DFT results

With r2SCAN+rVV10//rev-vdW-DF2, we obtain for the reaction Al(CH3CH(CH2)CH3)Cl* → AlCl* + CH3CH(CH2)CH3* on Al/Cu-terminated η2-CuAl(001) (axes b < c < a) (remark: the same calculation in rev-vdW-DF2 missed its lab check; the saddle has no imaginary mode on a rigid slab) an activation barrier relative to the adsorbed reactant of 0.77 eV.
Calculations on the reaction CHCOH* → CCOH* + H* on Al/Ru-terminated RuAl(110) with rev-vdW-DF2 (remark: this method missed its lab check) yield an activation barrier relative to the adsorbed reactant of 0.93 eV and an E_TS − E(gas-phase reactant) of -2.49 eV.
Calculations on CH₃N(ads) → CH₂N(ads) + H(ads) on NiSi(010) (Ni/Si termination, b < a < c) with rev-vdW-DF2 (remark: this method missed its lab check; the barrier may be too low, as DFT didn't follow the whole path) yield an activation barrier relative to the adsorbed reactant of 1.24 eV.
Calculations on AlH₃(ads) → AlH₂(ads) + H(ads) on Al-terminated NiAl(100) with RPBE//rev-vdW-DF2 yield an activation barrier relative to the adsorbed reactant of 0.39 eV and an E_TS − E(gas-phase reactant) of -1.99 eV.
With RPBE//rev-vdW-DF2, we obtain for the reaction IrCp(CO)2* → Ir(CO)2* + (Cp)* on Ir(100) (remark: an adsorbate's ring lies on the surface, and has nearly left its metal; it probably has a faster way to split) an activation barrier relative to the adsorbed reactant of 0.60 eV.
Calculations on the decomposition of surface-bound CH₃OH to surface-bound CH₃O and H on Mo(321) with 9.0 coadsorbed CO per nm² (in-plane cell area 1.11 nm²) with rev-vdW-DF2 (remark: this method missed its lab check on clean surfaces' barriers; the layer has a lower arrangement that the search missed; the layer rearranges into a higher form than its reference, and a lower one may exist; the search may have missed a lower arrangement of the layer) yield an activation barrier relative to the adsorbed reactant of 0.75 eV and an E_TS(covered) − E_TS(clean), both relative to the gas phase of 0.30 eV.
With optB88-vdW//rev-vdW-DF2, we obtain for the Si₃H₈* → SiH₃SiH₂SiH₂* + H* step on Si-terminated CoSi₂(111) at a CH₂CHCH₂ precoverage of 6.3 nm⁻² (in-plane cell area 1.12 nm²) (remark: the same calculation in rev-vdW-DF2 missed its lab check on clean surfaces' barriers; the surface itself rearranges; the barrier may be too high, as the path starts above the reactants' lowest state; the layer rearranges into a higher form than its reference, and a lower one may exist; the search may have missed a lower arrangement of the layer; a lower path may have been missed; only an estimate, as no saddle converged) an activation barrier relative to the adsorbed reactant of 1.41 eV.
With optB88-vdW//rev-vdW-DF2, we obtain for the loss of one Cl atom from adsorbed RhCl(PF₃)₂ to the Rh(111) surface, leaving Rh(PF₃)₂* and Cl*, at a zinc precoverage of 15.9 atoms per nm² (in-plane cell area 1.57 nm²) (remark: the same calculation in rev-vdW-DF2 missed its lab check on clean surfaces' barriers; it may split as it lands) an activation barrier relative to the adsorbed reactant of 0.10 eV.
With r2SCAN+rVV10//rev-vdW-DF2, we obtain for HCOOH* → HCOO* + H* on Ru(10-15) at a p-cymene precoverage of 0.6 nm⁻² (1.69 nm² cell, cymene: p-cymene) (remark: the same calculation in rev-vdW-DF2 missed its lab check on clean surfaces' barriers; an adsorbed state may be short-lived; the search may have missed a lower arrangement of the layer) an activation barrier relative to the adsorbed reactant of 0.59 eV.
With rev-vdW-DF2, we obtain for the reaction cyclo[CH2CHCHCHCHCH]* → C6H6* + H* on Pt(111) (remark: this method missed its lab check) an activation barrier relative to the adsorbed reactant of 0.70 eV.
Calculations on the reaction SiBr2CH3* → CH3* + SiBr2* on Si-terminated hexagonal MoSi2(10-11) with RPBE//rev-vdW-DF2 (remark: only an estimate, as no saddle converged) yield an activation barrier relative to the adsorbed reactant of 0.97 eV.
Calculations on the elementary step Cu(dmap)2* → Cu(CH₃N(CH₃)CH₂C(CH₃)O)(dmap)* + H* over Al-terminated θ-phase CuAl₂(001) carrying 2.7 C₂H₅ nm⁻² (1.83 nm² cell, dmap: 1-dimethylamino-2-propoxide) with r2SCAN+rVV10//rev-vdW-DF2 (remark: the same calculation in rev-vdW-DF2 missed its lab check on clean surfaces' barriers; the surface itself rearranges; an adsorbed state may be short-lived; further bonds break past the saddle) yield an activation barrier relative to the adsorbed reactant of 1.96 eV.